DFT results

Formula  Symmetry  System  Method  Remark  Defect formation enthalpy ΔHf [eV]
Ba2MgCu3As4  P-4m2  neutral As vacancy (site 2 of 3), 30-atom cell, from the pure elements  DFT (PBEsol)  -  1.1
S6 Se1 Sn4 Te1  P3m1, #156  neutral Se-on-Sn antisite (Se_{Sn}) (site 4 of 4), 36-atom cell, from the pure elements  optB88-vdW  doubtful: it includes the strain energy of another functional's geometry  2.2
Co2 Ni1 Ru1  P4/mmm, #123  neutral O at an interstitial site (O_{i}), 32-atom cell, from the pure elements  BEEF-vdW  doubtful: it includes the strain energy of another functional's geometry  0.4
Mg2Cd3S4Te  R3m  neutral Mg interstitial, 40-atom cell, from the pure elements  DFT (r2SCAN)  -  2.3
Ca2Pd3NiAs4  P-4m2  neutral Ni interstitial, 30-atom cell, from the pure elements  hybrid DFT (HSE06)  doubtful: it includes the strain energy of another functional's geometry  0.6
Au1 Mo1 V2  P4/mmm, #123  neutral vanadium-site vacancy (v_{V}), 32-atom cell, from the pure elements  hybrid DFT (HSE06)  doubtful: it includes the strain energy of another functional's geometry  2.1
Cu4GaP10  R3m  neutral Cu vacancy (4-fold site), 30-atom cell, from the pure elements  r2SCAN+SOC  doubtful: it includes the strain energy of another functional's geometry  2.1
Ag1 In1 Ir1 Mg1  F-43m, #216  neutral Ag-on-Ir antisite (Ag_{Ir}), 32-atom cell, from the pure elements  DFT (r2SCAN)  doubtful  0.4
Ge3 Mg2 O8  P6_3mc, #186  neutral Li at an interstitial site (Li_{i}), 26-atom cell, from the pure elements  revTPSS  doubtful: it includes the strain energy of another functional's geometry  -0.4
As2Te3  -  neutral As vacancy in a sheet, 35-atom cell, As-rich  MACE-MPA-0 (machine-learned potential)  -  0.6
Hf2 Ni3 Pt3  P6_3/mmc, #194  neutral Pt-on-Hf antisite (Pt_{Hf}) (site 2 of 2), 48-atom cell, from the pure elements  DFT (r2SCAN)  -  4.0
Mn1 Ni8 Pt3  P2/m, #10  neutral Pt-site vacancy (V_{Pt}) (next to 12 Ni), 24-atom cell, from the pure elements  MACE-MPA-0 (machine-learned potential)  -  2.1
Bi2 I1 In1 Se4  C2/m, #12  neutral Bi interstitial (Bi_{i}), 24-atom cell, from the pure elements  DFT (r2SCAN)  -  2.0
Ga1 Mg6 O8  Fm-3m, #225  neutral Mg interstitial (Mg_{i}), 30-atom cell, from the pure elements  MACE-MPA-0 (machine-learned potential)  -  -6.5
C2 Sn1 Zr3  P6_3/mmc, #194  neutral C-site vacancy (V_{C}), 36-atom cell, from the pure elements  hybrid DFT (HSE06)  doubtful: it includes the strain energy of another functional's geometry  2.9
C5 Si2 Ti1 W2  R3m, #160  neutral W-on-Si antisite (W_{Si}) (site 1 of 2), 40-atom cell, from the pure elements  r2SCAN+D3(BJ)-ATM  -  1.7